First-principles data

| Crystal | Symmetry | System | Theory | Minimum direct G0W0 band gap (r2SCAN starting point) [eV] | r2SCAN-based G0W0 direct–fundamental gap difference [eV] |
|---|---|---|---|---|---|
| orthorhombic lanthanum lutetium actinium telluride LaLu2AcTe6 | Amm2 | - | G₀W₀@r2SCAN | 1.57 | 0.49 |
| hexagonal CsBaBi intermetallic | P63/mmc | start: r²SCAN | G₀W₀@r2SCAN | 1.29 | 0.10 |